DFT results

PtRhO4 (Cmmm)
functional: DFT-PBEsol
remark: doubtful: the average over energy may be far from the value at the Fermi level itself, and can even change the other way
DOS near E_F (about ±0.2 eV): 0.649 states/eV per atom